DFT results

## monoclinic Nb8Ni3Ru (space group C2/m)
r²SCAN+rVV10 results
electronic DOS in a window of about ±0.4 eV centered on the Fermi energy: 0.946 states/eV per atom

## orthorhombic InPdPtSc (space group Imm2)
DFT (r2SCAN) results
electronic DOS in a window of about ±0.4 eV centered on the Fermi energy: 0.461 states/eV per atom

## monoclinic HfIr2Sc (space group C2/m)
DFT (PBEsol) results
electronic DOS in a window of about ±0.4 eV centered on the Fermi energy: 0.525 states/eV per atom

## InAl6Sb3As4 (space group C2/m)
AM05 results
electronic DOS in a window of about ±0.4 eV centered on the Fermi energy: 0.380 states/eV per atom

## monoclinic AgAl2Co2 (space group Cm)
hybrid DFT (HSE06) results
electronic DOS in a window of about ±0.4 eV centered on the Fermi energy: 0.262 states/eV per atom
degree of spin polarisation around E_F: -1.80 %
maximum spin magnetic moment on a single atom: 1.946 μB

## rhombohedral Ga5In2N6Sb (space group R3m)
hybrid DFT (HSE06) results
electronic DOS in a window of about ±0.4 eV centered on the Fermi energy: 0.066 states/eV per atom

## cubic AlNY3 (space group Pm-3m)
HISS results
electronic DOS in a window of about ±0.4 eV centered on the Fermi energy: 0.340 states/eV per atom
max. Γ phonon freq. (computed cell): 441.9 1/cm

## Y4SiGe3 (space group Cm)
rev-vdW-DF2 results
electronic DOS in a window of about ±0.4 eV centered on the Fermi energy: 0.529 states/eV per atom

## tetragonal Mo2NbSi8W (space group P4/mmm)
hybrid DFT (HSE06) results
electronic DOS in a window of about ±0.4 eV centered on the Fermi energy: 0.151 states/eV per atom
Hill-averaged shear modulus G_H: 189.4 GPa
Young's modulus (Voigt–Reuss–Hill average): 441.7 GPa
stiffness matrix element C11: 390.6 GPa
stiffness matrix element C12: 142.7 GPa
stiffness matrix element C13: 100.4 GPa

## trigonal Cu3LiNi8 (space group P-3m1)
DFT (r2SCAN) results
electronic DOS in a window of about ±0.4 eV centered on the Fermi energy: 0.914 states/eV per atom
degree of spin polarisation around E_F: -65.38 %
max. Γ phonon freq. (computed cell): 463.1 1/cm
maximum spin magnetic moment on a single atom: 0.681 μB
alloy formation enthalpy from the P-3m1 parent compounds Ni2Cu and Ni2Li: -17.53 meV per atom

## Rh2CuAl9 (space group P-3m1)
HSE12s results
electronic DOS in a window of about ±0.4 eV centered on the Fermi energy: 0.350 states/eV per atom

## tetragonal Co2FeRuSc2Zr2 (space group I4mm)
r²SCAN+rVV10 results
electronic DOS in a window of about ±0.4 eV centered on the Fermi energy: 0.430 states/eV per atom
alloy formation enthalpy from the P4mm parent compounds ScZrRuCo and ScZrFeCo: 7.029 meV per atom

## cubic AlCLa3 (space group Pm-3m)
DFT (r2SCAN) results
electronic DOS in a window of about ±0.4 eV centered on the Fermi energy: 0.690 states/eV per atom
max. Γ phonon freq. (computed cell): 393.9 1/cm

## monoclinic AlFe4GaPt4 (space group P2/m)
PBEsol+SOC results
electronic DOS in a window of about ±0.4 eV centered on the Fermi energy: 0.787 states/eV per atom
maximum spin magnetic moment on a single atom: 2.614 μB
maximum absolute site-resolved orbital moment m_orb: 0.044 μB
alloy formation enthalpy from the C2/m parent compounds Fe2Pt2Al and Fe2Pt2Ga: -1.224 meV per atom

## tetragonal CoMn2Ni (space group P4/mmm)
LDA (VWN) results
electronic DOS in a window of about ±0.4 eV centered on the Fermi energy: 0.922 states/eV per atom
degree of spin polarisation around E_F: 25.67 %
maximum spin magnetic moment on a single atom: 3.126 μB

## monoclinic Pt2S2Se2SnTe2 (space group Cm)
rVV10 results
electronic DOS in a window of about ±0.4 eV centered on the Fermi energy: 0.278 states/eV per atom
Hill-averaged shear modulus G_H: 24.70 GPa
Young's modulus (Voigt–Reuss–Hill average): 62.47 GPa
max. Γ phonon freq. (computed cell): 264.9 1/cm
alloy formation enthalpy from the C2/m parent compounds SnPt2S2Se4 and SnPt2S2Te4: 8.228 meV per atom
Poisson's ratio (Voigt–Reuss–Hill average): 0.265

## cubic Cu3HfS4 (space group P-43m)
optB88-vdW results
electronic DOS in a window of about ±0.4 eV centered on the Fermi energy: 0.729 states/eV per atom

## rhombohedral C2Si5Sn7 (space group R3m)
r²SCAN+SOC results
electronic DOS in a window of about ±0.4 eV centered on the Fermi energy: 0.271 states/eV per atom

## orthorhombic CrMo2Ru6Si3 (space group Immm)
hybrid DFT (HSE06) results
remark: doubtful: the cell isn't fully relaxed
electronic DOS in a window of about ±0.4 eV centered on the Fermi energy: 0.265 states/eV per atom
degree of spin polarisation around E_F: 92.59 %
maximum spin magnetic moment on a single atom: 2.952 μB

## monoclinic CoNb5 (space group P2/m)
LDA (VWN) results
electronic DOS in a window of about ±0.4 eV centered on the Fermi energy: 1.032 states/eV per atom

## trigonal InPd9Sb2 (space group P-3m1), +4.5% shear strain between [0001] and [1-100]
DFT-LDA results
electronic DOS in a window of about ±0.4 eV centered on the Fermi energy: 0.373 states/eV per atom
total energy per atom referenced to zero strain: 5.224 meV per atom
shear component of the stress tensor: 2.298 GPa

## monoclinic Ag2Ga2ScZr (space group C2/m)
optPBE-vdW results
electronic DOS in a window of about ±0.4 eV centered on the Fermi energy: 0.711 states/eV per atom
alloy formation enthalpy from the P63/mmc parent compounds ScAgGa and ZrAgGa: 2.143 meV per atom

## tetragonal Ag3PY (space group P4mm)
DFT (r2SCAN) results
electronic DOS in a window of about ±0.4 eV centered on the Fermi energy: 0.339 states/eV per atom
max. Γ phonon freq. (computed cell): 277.2 1/cm

## monoclinic Al4NiPt (space group P2/m)
r²SCAN-L results
electronic DOS in a window of about ±0.4 eV centered on the Fermi energy: 0.339 states/eV per atom